Simulation summary

InSb (indium antimonide) in #216, (111) coherent twin boundary, ortho-twin by LDA on r2SCAN geometries -> electron potential-energy step across the fault, towards the cation face -0.003 eV
breakdown of Hf(NH2)I2 already adsorbed on Hf/N-terminated HfN(100) into HfI2* and NH2* by harmonic transition-state theory on RPBE//rev-vdW-DF2 -> log10(k_f/s⁻¹) at 200 °C 1.6, log10(k_f/s⁻¹) at 300 °C 3.6, log10(k_f/s⁻¹) at 400 °C 5.0
isolated neutral Cu–La atom pair, energetically lowest electronic state obtained by scalar-relativistic r2SCAN -> E(HOMO) at a distance of 0.3 Å -3.24 eV, E(HOMO) at a distance of 0.35 Å -3.42 eV, E(HOMO) at a distance of 0.4 Å -2.65 eV, E(HOMO) at a distance of 0.45 Å -3.78 eV, E(HOMO) at a distance of 0.5 Å -4.10 eV, E(HOMO) at a distance of 0.6 Å -2.64 eV
amorphous In-Ga-Zn oxide (In:Ga:Zn = 4:2:3), O atom (neighbours Zn at 1.91 Å (which has 4 O), Zn at 2.05 Å (5 O), In at 2.13 Å (6 O)), defect-free, quenched sample 4, 1 eV broadening, energy scale calibrated to ZnO's measured peak by r2SCAN with half a core hole (remark: such values missed their lab check; a learned potential made the glass) -> onset energy of the oxygen K-edge NEXAFS spectrum at the 0.25 Mb level 531.09 eV, O K-edge XAS intensity-weighted average energy (IWAE, 528–548 eV) 538.57 eV, position of the only O K-edge absorption peak 534.7 eV
wurtzite GaN doped with 41.7% Sc on the cation sites, (0001) film, +1% biaxial strain, one Ga28Sc20N48 SQS by r2SCAN+rVV10 (remark: not checked against measurements) -> lattice parameter a 3.366 Å, c lattice parameter 5.112 Å
the aqueous reaction HF + Si(NH2)2(NHSiH3)2 → SiH3(NH2) + SiF(NH2)2(NHSiH3), undissociated molecules at 1 mol/L in pure water, no explicit solvent by PBE0-D3(BJ)/SMD//B3LYP-D4 (remark: checked against only a few measurements; the continuum hydrates HF too weakly) -> ΔG at 25 °C -77.0 kJ mol⁻¹
pristine molybdenum (110) substrate, surface Mo atom (bonded to H and 10 Mo, and to Si of the adsorbate; level with the adsorbate-free surface's top heavy atom; one of 3 alike) beside the adsorbed product of the step SiH4 → SiH3* + H*, adsorbed at an areal density of 0.89/nm² by r2SCAN on r2SCAN+rVV10 geometries (remark: the product may have lower forms) -> atoms-in-molecules (AIM) charge on Mo in the ground state 0.12 e, Bader charge of Mo with the core hole (hole charge included) -0.36 e, highest minus lowest initial-state Mo 3d5/2 core-level shift (CLS) among like atoms 0.09 eV
Σ43 (335)[1-10] symmetric tilt grain boundary in CsCl-type IrAl by DFT (PBEsol) (remark: not checked against measurements) -> work of separation of the interface 3.69 J/m²
α-Al2O3 in #167, rhodium substituting for aluminum, in the q = 0 charge state by DFT (r2SCAN) (remark: such values missed their lab check) -> O 1s BE(defective) − BE(pristine), initial state only, 3-atom mean for the lower-valued of 2 kinds of site at 2.0 Å from the defect centre 0.20 eV, initial-state ΔE_B(O 1s) w.r.t. perfect crystal (avg. of 3 atoms at r = 2.0 Å from defect center, higher-valued of 2 site types at this r) 0.56 eV, initial-state O 1s core-level binding-energy shift relative to the perfect crystal, averaged over 3 atoms 3.2 Å from the defect center 0.00 eV
Th at the Ir(111)/TiN(111) coincidence interface with Ti-terminated TiN, 1 solute per 1.02 nm², 16:13 surface unit cell match, twist angle 13.9°, TiN strain 0.8% and 0.8% by DFT (r2SCAN) (remark: not checked against measurements; an idealized interface, with no sites tried inside the TiN; the conductor would break within itself first) -> ΔE_seg (free surface) for a solute moving from a bulk Ir substitutional site onto the TiN fracture surface, negative if bound -0.58 eV
aqueous etch step in which H3PO4 breaks the Si-O bond of the Ti-silicate cluster Si(OH)3-OTi(OH)3, 3 extra explicit H2O, [etchant] = 1 M, associative pathway by r2SCAN-D4/SMD//B3LYP-D4 (remark: this method missed its lab check; a lower path may exist; the metal has fewer neighbors than in many solids, so may react far more easily than its film; the metal may hold too few waters; forms with a further bridge, which can be much lower, were left out) -> Gibbs energy of activation at 25 °C taken as the largest increase from the reactants or any preceding minimum 65.3 kJ mol⁻¹, log10 of the Eyring rate constant per bond (s⁻¹) at 25 °C and 1 M etchant 1.4
Ge-substituted Pbca ZrO2 (antipolar orthorhombic), Ge/(all cations) = 6.25%, -2% biaxial strain relative to the polar phase's (111) plane, lowest-energy orientation for this phase, one Zr30Ge2O64 SQS cell by HSE06 on r2SCAN+rVV10 geometries (remark: not checked against measurements) -> computed energy band gap (counting any defect levels) 5.05 eV
a-Si4O5N2, reaction Si-N + H2O → Si-OH + H-N of one molecule with one Si-N bond, one 1.75 Å Si-N bond singled out for a low TS, attacked Si center bearing 2 O and 2 N, outgoing N attached to 3 Si with its other bonds 115° and 129° from the one that breaks by PBE0-D3(BJ) on r2SCAN+rVV10 geometries (remark: barely checked against measurements; a learned potential made the glass; probably about 0.2 eV too low, to judge by coupled cluster on molecules; the attacked bond doesn't fully break) -> ΔE‡ (relative to the separated gas molecule and glass) 0.04 eV, E_TS − E(lowest state of the molecule beside the bond) 0.61 eV
the aqueous equilibrium [Ru(H2O)6]³⁺ + C3H6NO3⁻ ⇌ [Ru(C3H6NO3)(H2O)4]²⁺ + 2 H2O, ligand, in any protonation state: L-serinate by r2SCAN-D4/SMD//B3LYP-D4 with no outer waters (remark: the same calculation in ωB97M-V/SMD missed its lab check; the method's mean absolute error on like measurements is 8.8 log units) -> lg K for complex formation at 25 °C 32.2
amorphous In-Ga-Zn oxide (In:Ga:Zn = 5:1:6), Zn atom (with a share of the trapped electrons; neighbours O at 1.91, 2.00 and 2.04 Å; nearest metal In at 2.65 Å; 2.9 Å from the defect) at interstitial H (charge -1; as a hydroxyl; nearest metals Zn at 2.5 Å, In at 2.6 Å, In at 2.6 Å, Ga at 2.7 Å and Zn at 2.9 Å) by DFT (r2SCAN) (remark: such values missed their lab check; a learned potential made the glass; it may ionize in a larger cell; metals trap two of the electrons, and in HSE06 such forms are almost never as stable as charge +1) -> ⁶⁷Zn quadrupolar coupling constant C_Q -16.6 MHz, electric-field-gradient (EFG) asymmetry η 0.27
Al3Ta intermetallic in #139, D0_22 structure, 0.2 at.% excess Ta by r2SCAN + dilute-defect thermodynamics (remark: this method missed its lab check on diffusion in compounds; a lower path may exist) -> Q_2V,eff (∥ c, 300 °C), E_f,2V + E_m,2V 7.34 eV
P(CH3)2* dissociation into PCH3* and CH3* on Cu(111) by r2SCAN+rVV10//rev-vdW-DF2 (remark: not checked against measurements) -> reaction energy for separately adsorbed reactants and products 0.40 eV
breakdown of CNH2 already adsorbed on Al/Ni-terminated NiAl(110) into NH2* and adsorbed C by rev-vdW-DF2 (remark: not checked against measurements) -> reaction energy for separately adsorbed reactants and products -0.30 eV
Cl⁻ formation from gas-phase CClBrI⁻ by neutral loss of CBrI by ωB97M-V//ωB97X-D3(BJ) (remark: not checked against measurements) -> D(0 K) 1.74 eV
Si3Ge:P (host space group P-4m2, [P] = 1.9×10²⁰ cm⁻³, 1.56% of Ge sites), ordered-alloy model without spin-orbit coupling, periodic arrangement of neutral dopant atoms, undoped bulk r2SCAN cell dimensions by LAK on r2SCAN geometries (remark: the same calculation in HSE06 missed its lab check) -> computed band gap change of the undoped host at the same electron concentration in a jellium background 0.002 eV
α-AlF3(11-20), reaction AlH3* → Al vacancy + AlH3(g) at a top Al atom (originally bonded to 5 F), 1.39 nm² cell by HSE06-D3(BJ)//r2SCAN+rVV10 (remark: not checked against measurements; a state may be metastable) -> E_des(etch product) 2.99 eV
amorphous In-Ga-Zn-O (In:Ga:Zn = 2:1:3), Zn atom (neighbours O at 1.89, 1.96 and 1.98 Å; nearest metal In at 2.77 Å; 1.91 Å from the defect) with the most spin in its sphere at an O vacancy (charge +1; the missing O was bonded to 3 In and 1 Zn; nearest metals Zn at 1.9 Å, In at 2.1 Å, In at 2.6 Å, In at 2.6 Å and In at 3.2 Å) by DFT (r2SCAN) (remark: not checked against measurements; a learned potential made the glass; it may ionize in a larger cell; the isotropic part lacks core polarization; this form is never the stable one in HSE06) -> a_iso(⁶⁷Zn) 286 MHz, principal value of A(⁶⁷Zn) with the smallest magnitude 273 MHz, principal value of A(⁶⁷Zn) with the second-largest magnitude 277 MHz, largest-magnitude principal value of the ⁶⁷Zn hyperfine tensor 308 MHz
orthorhombic ScRuSi, single-crystalline, specularity parameter p = 0, average over crystal orientations by r2SCAN + SOC + a Boltzmann size-effect model (remark: not checked against measurements; its bulk resistivity comes from a calculation that missed its lab check) -> ρ(295 K) of a square wire, w = h = 5 nm 120 μΩ cm, ρ(295 K) of a square wire, w = h = 10 nm 103 μΩ cm, ρ(295 K) of a square wire, w = h = 20 nm 95.0 μΩ cm, ρ(295 K) of a square wire, w = h = 50 nm 90.4 μΩ cm
NbC (niobium carbide) in #225, migration of the aluminum interstitial by DFT (r2SCAN) (remark: not checked against measurements) -> migration barrier in all three dimensions 2.49 eV, highest saddle-point energy along the Al diffusion path relative to bulk Al 9.24 eV